DFT results

## Ge<sub>2</sub>SbAsTe<sub>5</sub> (P3m1), uniaxial strain ε = -2.4% along [1-100]
revPBE results
remark: doubtful: the gap is so narrow that the bands may be crossed or inverted
calculated direct band gap: 0.161 eV

## rhombohedral tungsten disulfide, (0001)-plane biaxial strain: -2.25%
HSE06@PBE results
calculated direct band gap: 2.864 eV
measured: unstrained WS2 (3R, R3m): smallest direct gap = 2.06 eV (77 K, A exciton transition energy, exciton binding not added)